Computed values

[GW (G₀W₀@PBE)] NaSnN (space group P6_3mc): computed band gap = 1.63 eV
[r2SCAN] BaMg2Sb2 (space group P-3m1): computed band gap = 1.14 eV
[WC] YScN2 (space group P4/mmm) (remark: without LO-TO splitting): top optical phonon = 526 cm⁻¹
[MACE-MPA-0 (machine-learned potential)] Sr2ZrRuO6 (space group C2/m), +3% uniaxial strain along [100], other dimensions held: energy relative to the unstrained cell = 8.710 meV/atom, uniaxial stress, positive in tension = 6.771 GPa
[GLLB-SC] SnSiC2 (space group P3m1): computed band gap = 2.84 eV
[GW (G₀W₀@PBE)] tetragonal PbTiO3 (space group P4mm), +1.6% uniaxial strain along [001], other dimensions held: computed band gap = 3.40 eV
[PBE+D3(BJ)] In2GaAlO6 (space group Cm): computed smallest direct gap = 1.608 eV
[MACE-MPA-0 (machine-learned potential)] CaSn2CdO4 (space group Pm) (remark: without LO-TO splitting): top optical phonon = 514 cm⁻¹